alpha-quartz SiO₂ (space group P3₂21), +1% biaxial strain parallel to (0001); r2SCAN+D3(BJ)-ATM; E(ε) − E(0) 0.751 meV per atom; direction-averaged in-plane stress σip (positive for tension) 0.935 GPa
CdCuZnTe3 (space group Imm2), +1% uniaxial strain along [010]; PET-MAD-S 1.6 (machine-learned potential); E(ε) − E(0) 0.366 meV per atom; σ_uniaxial (tensile > 0) 0.408 GPa